DFT results

[r2SCAN+rVV10] tetragonal (P42/nmc) phase of Hf0.5Zr0.5O2 doped with La on 6.25% of cation sites, with 1.56% of the O sites vacant for charge compensation, clamped to the polar phase's (111) plane at +2% biaxial strain, in its own lowest orientation, one quasi-random Hf15Zr15La2O63 cell (remark: the tetragonal cell is distorted, and is tetragonal only on average): effective coordination number of La = 7.1, average bond length lav of La = 2.419 Å, effective coordination number of Hf = 6.4, average bond length lav of Hf = 2.129 Å, effective coordination number of Zr = 6.3, average bond length lav of Zr = 2.141 Å